{"formula": "AuTaS3", "sg": "Cmcm", "xc": "DFT-r2SCAN", "bulk modulus [GPa]": 103}
{"formula": "Ag7ZrF15", "sg": "Cm", "xc": "DD-r2SCANH with spin-orbit coupling", "excess of the least direct gap over the band gap by DD-r2SCANH [eV]": 0.03}
{"formula": "Ti2Se", "sg": "R3m", "xc": "r2SCAN+D4", "formation energy [eV/atom]": -0.8}
{"formula": "HfO", "sg": "P-62m", "xc": "DFT-r2SCAN", "shear modulus [GPa]": 140, "Young's modulus [GPa]": 347}
{"formula": "LuTiO3 perovskite", "xc": "r2SCAN fit to orders, mean field", "mean-field Curie temperature by the fit to orders [K]": 202}
{"formula": "Mg2RuCd", "sg": "Fm-3m", "xc": "r2SCAN+rVV10", "net magnetic moment [μB/atom]": 0.0}
{"formula": "stannite Cu2FeSnS4", "xc": "DFT-PBE", "largest atomic moment [μB]": 2.98, "magnetisation [T]": 0.00, "size of the spin polarisation at Fermi level [%]": 0.0, "lead of parallel spins over the best other order [meV per magnetic atom]": -36}
{"formula": "BaZn(BF4)F3", "sg": "P21/m", "xc": "r2SCAN+rVV10", "computed band gap [eV]": 5.7}
{"formula": "Ni3O2(PO4)", "sg": "P-3m1", "xc": "DFT-PBE", "bulk modulus [GPa]": 156}
{"formula": "RbAgC2", "sg": "P42/mmc", "xc": "DD-RSH-CAM with spin-orbit coupling", "computed band gap [eV]": 5.2}
{"formula": "YBiO2I2", "sg": "P4mm", "xc": "DFT-r2SCAN", "electronic permittivity by r2SCAN": 5.69}
{"formula": "C3PN3", "sg": "R3m", "xc": "r2SCAN+D4", "formation energy [eV/atom]": 0.6}
{"formula": "BiTaO4", "sg": "I41/a", "xc": "HSE06+D3", "net magnetic moment [μB/atom]": 0.0}
{"formula": "MgP2", "sg": "Pa-3", "xc": "DFT-r2SCAN", "formation energy [eV/atom]": -0.1}
{"formula": "CsLiCd3S4", "sg": "R3m", "xc": "DFT-r2SCAN", "formation energy [eV/atom]": -1.0}
{"formula": "MgV2H6", "sg": "I4/mmm", "xc": "DFT-HSE06", "volume [Å³/atom]": 7}